a Si dangling bond (backed by three C) with added O near the interface of nitrided SiO2 on the polar faces of 4H-SiC, 0.7 Å into the 4H-SiC from interface 1, the Si face, (0001), of 4H-SiC against nitrided SiO2 by HSE06 (remark: one site in one model; the passivant also bonds to other atoms) → M$_{tot}$ (spin) for charge state -1 0.00 μ_B, shortest interatomic distance from the O atom to a bonded neighbour, Si, charge state -1 1.632 Å, q$_{IAO}$(O), charge state -1 -0.90 e
one CO molecule on free-standing monolayer 1H-MoS$_2$, vacancy of one Mo plus all six S neighbours, physisorbed configuration by rev-vdW-DF2 on r²SCAN+rVV10 geometries (remark: the molecule can also react with the sheet) → total spin magnetic moment 6 μ_B
N_O with added H near the a-Al$_2$O$_3$/a-In$_3$GaZn$_2$O$_8$ interface, distance from interface 1 into the amorphous In$_3$GaZn$_2$O$_8$: 2.4 Å by HSE06 (remark: one site in one model) → M$_{tot}$ (spin) for charge state 0 0.00 μ_B
interstitial F near the interface of amorphous Al2O3 on amorphous InGaZnO4, 6.3 Å into the amorphous InGaZnO4 from interface 2, bonded to 2 In at charge +1, bonded to 2 In + 1 Zn at charge -1 by HSE06 (remark: one site in one model) → M$_{tot}$ (spin) for charge state +1 0.00 μ_B, shortest interatomic distance from the F atom to a bonded neighbour, In, charge state +1 2.216 Å, q$_{IAO}$(F), charge state +1 -0.56 e
Si vacancy close to the SiO$_2$/strained Si$_{0.75}$Ge$_{0.25}$(110) interface (in-plane lattice constant of Si), 8.7-Å depth into Si$_{0.75}$Ge$_{0.25}$ relative to interface 1, bonded to 4 Si atoms by HSE06 (remark: one site in one model) → M$_{tot}$ (spin) for charge state -2 0.00 μ_B, nearest Si–Si spacing across the vacancy for q = -2 2.58 Å
N on O's site near the interface of Al2O3 on Al0.25Ga0.75N(0001), 2.8 Å into the amorphous Al2O3 from interface 1, the Ga face, (0001), of Al0.25Ga0.75N against Al2O3, at a site bonded to 4 Al by HSE06 (remark: one site in one model) → M$_{tot}$ (spin) for charge state -1 0.00 μ_B, shortest interatomic distance from the N atom to a bonded neighbour, Al, charge state -1 1.818 Å, q$_{IAO}$(N), charge state -1 -1.15 e
regular As-As bond with added NH near the interface of Al2O3 on As-terminated In0.5Ga0.5As(001), at a depth of 1.2 Å in In$_{0.5}$Ga$_{0.5}$As, measured from interface 1 between its upper As-terminated (001) face and Al$_2$O$_3$ by HSE06 (remark: one site in one model) → M$_{tot}$ (spin) for charge state 0 0.00 μ_B
O_i near the a-ZrO$_2$/a-SiO$_2$ interface, within amorphous ZrO$_2$, 0.6 Å off interface 1, attached to 2 O in charge state q = +2, to 2 Si and 1 Zr in charge state q = -2 by HSE06 (remark: one site in one model; the defect moves or rebonds away from this site) → M$_{tot}$ (spin) for charge state 0 0.00 μ_B, shortest interatomic distance from the O atom to a bonded neighbour, Si, charge state 0 1.601 Å, q$_{IAO}$(O), charge state 0 -0.84 e